the Pb-Bi compound Pb<sub>11</sub>Bi (Pmm2) (-0.8% uniaxial strain along [001]) was studied in PBEsol (remark: doubtful: the k-mesh, or the interpolation on it, may be too coarse), where its mean transverse strain equals 0.210 %.